Computed values

Formula	Symmetry	System	Method	Distance of the dopant's acceptor level from the nearer band edge [eV]
Ba1 O3 Zn2	Cmc2_1, #36	Li atom occupying a Zn lattice site	derived from HSE06, and from the study of a defect (r2SCAN+rVV10, against HSE06's band edges, with one trapped carrier's self-interaction removed)	0.52
Ba1 Ge1 N8 Si5	Cc, #9	B atom occupying a Si lattice site	derived from HSE06, and from the study of a defect (r2SCAN, against HSE06's band edges)	1.61
Bi4 Hf1 O24 Pb1 Sr10	P-1, #2	Na atom occupying a Sr lattice site	derived from HSE06, and from the study of a defect (r2SCAN, against HSE06's band edges)	1.02